Calculated properties

Formula  Symmetry  System  Method  Surface energy γ [J m⁻²]
(100) Sc₂Fe₃Co surface  P4₃32  -  DFT-r2SCAN  2.28
CaB2O4  P21  (110) surface  DFT-r2SCAN  0.97
(100) alpha-lithium iron phosphate surface  -  -  DFT-r2SCAN  0.81
(130) Pa₃GeSe₂ surface  Immm  -  r²SCAN+D4  1.14